Q: What does r2SCAN meta-GGA give for a TaCo₄Be₃(112) slab [P4/mmm] (no spin)?
A: The surface energy γ is 2.97 J/m^2.

Q: What does r2SCAN meta-GGA give for an YMg₄Pd₁₅(001) slab [P4/mmm]?
A: The surface energy γ is 1.51 J/m^2.